Simulation summary

When an unsupported 8-cation-layer (110) slab cleaved from ferroelectric o-Hf<sub>0.5</sub>Zr<sub>0.5</sub>O<sub>2</sub> (Pca21) (polarization along c, alternating Hf and Zr planes, 1 O per 37 Å² cell on each surface replaced by 2 Cl each) is calculated with r²SCAN+rVV10 (remark: not checked against measurements), the surface energy γ (mean of both faces, relative to the crystal and free HCl and H2O at 0 K) is 0.74 J m⁻², the E − E<sub>ref</sub> (ref.: bulk monoclinic P21/c with isolated HCl and H<sub>2</sub>O at 0 K) is 251.0 meV per cation, the polymorph energy of the bulk from which the slab was cut, measured from the monoclinic (P21/c) bulk is 39.3 meV per cation, the substitution energy per O replaced with 2 Cl, relative to the clean slab, with HCl as reactant and H<sub>2</sub>O as by-product (negative if exothermic) is -2.817 eV, the absolute value of the vacuum-level discontinuity across the film is 0.00 eV and the ΔIP vs. bare film (bulk VBM reference, mean of both surfaces) is 2.72 eV.
When a substrate-free ZrO<sub>2</sub> film 5 cation layers thick, cut parallel to the (010) plane of the monoclinic P21/c crystal (clean surface) is calculated with one-shot HSE06 on r²SCAN+rVV10 orbitals and geometries (remark: not checked against measurements; it may have no barrier to the lower form; only metastable), the surface energy γ (mean of both faces) is 1.63 J m⁻² and the energy with respect to the bulk monoclinic (P21/c) phase is 545.9 meV per cation.
We ran one-shot HSE06 on r²SCAN+rVV10 orbitals and geometries on a free-standing (111) film of 10 cation layers cut from monoclinic (P21/c) HfO2 (bare) (remark: not checked against measurements) and found that its surface energy γ (mean of both faces) is 1.35 J m⁻² and its energy with respect to the bulk monoclinic (P21/c) phase is 204.7 meV per cation.
We ran one-shot HSE06 on r²SCAN+rVV10 orbitals and geometries on a free-standing (101) film of 4 cation layers cut from anatase (I41/amd) TiO2 (2×1 cell, with 2 HF taken up on each face per 39 Å² cell) (remark: not checked against measurements) and found that its surface energy γ (mean of both faces, relative to the crystal and free HF at 0 K) is -0.43 J m⁻² and its average adsorption energy E<sub>ads</sub> per HF molecule, referenced to the clean slab (negative if favourable) is -1.211 eV.